Computed values

Calculations on La<sub>Ba</sub> (6-fold site) in Ba<sub>4</sub>RhO<sub>6</sub> (barium rhodium oxide) (I4/mmm) (sublattice concentration 1/12) with HSE06 yield a density of states within about 0.4 eV of the Fermi energy of 0.229 states/eV per atom.

Calculations on C substituting for N (site 2 of 2) in Ga6N2PAs3 (P1) (1 in 4) with r²SCAN yield a substitutional energy of 1.52 eV.

With r²SCAN, we obtain for N<sub>S</sub> (site 4 of 4) in ZrMoS<sub>4</sub> (zirconium molybdenum sulfide) (P-3m1) (sublattice concentration 1/32) (remark: doubtful: it includes the strain energy of another functional's geometry) a substitutional energy of 2.24 eV.

With optB88-vdW, we obtain for Hg<sub>Zn</sub> in O<sub>12</sub>Si<sub>3</sub>WZn<sub>3</sub> (R3) (sublattice concentration 1/6) (remark: doubtful: it includes the strain energy of another functional's geometry) a substitutional energy of 2.75 eV.

With r²SCAN, we obtain for Au<sub>Cu</sub> in Co-Ni-Cu compound CoNi<sub>2</sub>Cu (P4/mmm) (sublattice concentration 1/8) a substitutional energy of 0.29 eV.

With GGA-PBEsol, we obtain for La<sub>2</sub>Ni<sub>4</sub>AgP<sub>3</sub> (lanthanum nickel silver phosphide) (P-4m2) a density of states within about 0.4 eV of the Fermi energy of 0.572 states/eV per atom.

With HSE06, we obtain for the (11-20) surface of GaGeN<sub>2</sub>Ti<sub>4</sub> (P-6m2) (4.5 Å thick) (remark: doubtful: it includes the strain energy of another functional's geometry) a surface formation energy of 2.10 J m⁻².

Calculations on rhombohedral antimony (R-3m) with v2-sregTM yield a density of states within about 0.4 eV of the Fermi energy of 0.186 states/eV per atom.